First-principles data

Calculations on transition state 2 of the aqueous-phase MoO₂(OH)-OMoO₂OH + H₂SO₄ reaction (Mo–O scission, cluster model of MoO₃) (3 further explicit waters, etchant at 1 mol/L, its parts already together, a path on which the metal first binds the new group; at this point: H transfer) with ωB97M-V/SMD//B3LYP-D4 yield a WBI of the Mo–O bond to the leaving group of 0.24, a charge of the central Mo in Knizia's intrinsic atomic orbital scheme of 1.86 e and an IAO charge q(O) of the leaving atom of -0.80 e. Calculations on the first intermediate in the cleavage of the Mo–O bond of the MoO₃ cluster model MoO₂(OH)-OMoO₂OH by H₃PO₄ in aqueous solution (4 further explicit waters, etchant at 1 mol/L, a path on which the metal first binds the new group; at this point: with the bond whole and a new group other than water on the metal) with ωB97M-V/SMD//B3LYP-D4 yield a WBI of the Mo–O bond to the leaving group of 0.65, a charge of the central Mo in Knizia's intrinsic atomic orbital scheme of 1.88 e and an IAO charge q(O) of the leaving atom of -0.79 e.